| Crystal | Space group | experiment | Method | Result |
|---|---|---|---|---|
| MgCd5Se2Te4 | P3m1 | - | r2SCAN meta-GGA | V/N 33 Å3/atom |
| hcp nickel | - | Ni (fcc, Fm-3m): saturation moment per atom = 0.6 μB | DFT-LDA | magnetic moment per atom 0.6 μB per atom |